First-principles data

With hybrid DFT (HSE06), we obtain for α-Ga2O3 [R-3c] a lattice constant a of 4.981 Å, a c-axis lattice parameter of 13.44 Å, a volumetric mass density of 6.466 g cm⁻³, a nearest-neighbor distance averaged over all atoms of 1.925 Å and a smallest interatomic separation of 1.925 Å. When it is measured, a = 4.979, c = 13.429 Å (α (corundum type), 297 K, X-ray diffraction) and the density is 6.44 g/cm³ (α, X-ray density). With DFT (r2SCAN), we obtain for Li3LaNb4O12 [Im-3] a lattice constant a of 7.677 Å. Calculations on Ti_Ga in InGaAsSb [P3m1] (1 in every 9 substituted) with DFT (PBEsol) yield a lattice constant a of 4.316 Å, a c-axis lattice parameter of 7.093 Å, a ⟨d_NN⟩ (dopant site, 4-fold coordination) of 2.623 Å and a volume change per atom of 0.614 %. With DFT (r2SCAN), we obtain for Ru_Cu (site 1 of 3) in Cu2C3S3 [P-1] (1 in every 8 substituted) a lattice constant a of 3.914 Å, a unit cell dimension b of 8.200 Å, a c-axis lattice parameter of 8.450 Å, a ⟨d_NN⟩ (dopant site, 4-fold coordination) of 2.269 Å and a volume change per atom of 1.345 %. With hybrid DFT (HSE06), we obtain for CsAlC2O6 [R-3] a lattice constant a of 4.731 Å and a c-axis lattice parameter of 20.45 Å. With DFT (r2SCAN), we obtain for Ni_Co in CoSi4 [P3_121] (1 in every 6 substituted) a lattice constant a of 5.722 Å, a c-axis lattice parameter of 7.244 Å, a ⟨d_NN⟩ (dopant site, 8-fold coordination) of 2.374 Å and a volume change per atom of 0.434 %. Calculations on Na2LaSbTe4 [P2/m] with DFT (r2SCAN) yield a lattice constant a of 7.883 Å, a unit cell dimension b of 4.526 Å and a c-axis lattice parameter of 7.917 Å. With DFT (r2SCAN), we obtain for Ta4NbW11Ge4Si28 [I4mm] a lattice constant a of 9.171 Å and a c-axis lattice parameter of 15.91 Å. Calculations on KGdS2 [R-3m] with DFT (PBEsol) yield a lattice constant a of 4.041 Å, a c-axis lattice parameter of 21.72 Å, a volumetric mass density of 4.226 g cm⁻³, a nearest-neighbor distance averaged over all atoms of 2.863 Å and a smallest interatomic separation of 2.762 Å. As measured, KGdS2 (R-3m) has a = 4.075, c = 21.89 Å (α-NaFeO2 type, X-ray diffraction). Calculations on CuZn2WO6 [P1] with DFT (r2SCAN) yield a lattice constant a of 4.904 Å, a unit cell dimension b of 5.329 Å and a c-axis lattice parameter of 5.355 Å. With r2SCAN+rVV10, we obtain for Ca_Nb (site 2 of 2) in NbSe2 [P6_3/mmc] (1 in every 12 substituted) a lattice constant a of 3.535 Å, a c-axis lattice parameter of 25.02 Å, a ⟨d_NN⟩ (dopant site, 6-fold coordination) of 2.830 Å and a volume change per atom of 2.908 %. With DFT (r2SCAN), we obtain for Ti7Al6 [R-3m] a lattice constant a of 5.173 Å and a c-axis lattice parameter of 27.53 Å. With DFT (r2SCAN), we obtain for In_Al in LuAlO3 [Imma] (1 in every 8 substituted) a lattice constant a of 5.226 Å, a unit cell dimension b of 7.561 Å, a c-axis lattice parameter of 5.224 Å, a ⟨d_NN⟩ (dopant site, 6-fold coordination) of 2.084 Å and a volume change per atom of 4.064 %. Calculations on Au substituting for Pt in Nb7Pt [R-3m] (1 in 4) with DFT (r2SCAN) yield a lattice constant a of 9.337 Å, a c-axis lattice parameter of 11.21 Å, a ⟨d_NN⟩ (dopant site, 14-fold coordination) of 3.051 Å and a volume change per atom of 0.480 %. With DFT (PBEsol), we obtain for AgCu2Al4 [I4mm] a lattice constant a of 2.779 Å, a c-axis lattice parameter of 26.47 Å, a volumetric mass density of 5.570 g cm⁻³, a nearest-neighbor distance averaged over all atoms of 2.635 Å and a smallest interatomic separation of 2.554 Å. Calculations on Ta_Nb in LaNb2Al4 [I4/mmm] (1 in every 8 substituted) with DFT (r2SCAN) yield a lattice constant a of 7.040 Å, a c-axis lattice parameter of 5.479 Å, a ⟨d_NN⟩ (dopant site, 10-fold coordination) of 2.858 Å and a volume change per atom of -0.023 %. Calculations on Bi_Te (site 3 of 6) in WMoSeTe3 [Pm] (x_Bi = 16.7%) with r2SCAN+D3(BJ) yield a lattice constant a of 6.210 Å, a unit cell dimension b of 3.377 Å, a c-axis lattice parameter of 14.32 Å, a ⟨d_NN⟩ (dopant site, 3-fold coordination) of 2.883 Å and a volume change per atom of -0.248 %. With DFT (r2SCAN), we obtain for Ag2CdSiSeTe3 [Cm] a lattice constant a of 8.703 Å, a unit cell dimension b of 8.814 Å and a c-axis lattice parameter of 7.573 Å. With hybrid DFT (HSE06), we obtain for BaCdCr2O8 [I-4m2] a lattice constant a of 7.523 Å, a c-axis lattice parameter of 6.578 Å, a volumetric mass density of 4.297 g cm⁻³, a nearest-neighbor distance averaged over all atoms of 1.783 Å and a mean nearest-neighbour (NN) distance of barium for a coordination number of 8 of 2.631 Å. With DFT (r2SCAN), we obtain for Mg2BiN [R-3m] a lattice constant a of 3.305 Å, a c-axis lattice parameter of 22.22 Å, a volumetric mass density of 6.438 g cm⁻³, a nearest-neighbor distance averaged over all atoms of 2.441 Å and a smallest interatomic separation of 2.153 Å. Calculations on O_S (site 10 of 10) in Ta2W3S10 [P1] (1 in every 20 substituted) with r2SCAN+D3(BJ) yield a lattice constant a of 3.218 Å, a unit cell dimension b of 6.363 Å, a c-axis lattice parameter of 14.04 Å, a ⟨d_NN⟩ (dopant site, 3-fold coordination) of 2.058 Å and a volume change per atom of -0.975 %. With DFT (r2SCAN), we obtain for HfZr2V2N5 [R-3m] (remark: not the ground state; doubtful) a lattice constant a of 3.145 Å and a c-axis lattice parameter of 37.27 Å. With DFT (r2SCAN), we obtain for Mn_Ca in CaO (1 in every 16 substituted) a lattice constant a of 4.772 Å, a ⟨d_NN⟩ (dopant site, 6-fold coordination) of 2.334 Å and a volume change per atom of -1.440 %. With DFT (r2SCAN), we obtain for SnGe4S2Te3 [R3m] a lattice constant a of 4.083 Å, a c-axis lattice parameter of 54.22 Å, a volumetric mass density of 5.448 g cm⁻³, a nearest-neighbor distance averaged over all atoms of 2.735 Å and a smallest interatomic separation of 2.596 Å.